Computed values

thermal ALD of Mo on Mo(110) using Mo(C6H6)(CO)3 and NH3, doses: 10 Pa for 2 s then 100 Pa for 10 s, with 5 s purges; a mean-field microkinetic model on RPBE//rev-vdW-DF2 (worse than guessing on published processes) (remark: this model missed its lab check; the model has no sink for the precursor's carbon, so any that stays limits growth; self-limited growth, with solid Mo2C favoured; growth that counts as self-limited may still rise with the dose); net growth per cycle (GPC) of Mo at 200 °C 19 atoms/nm²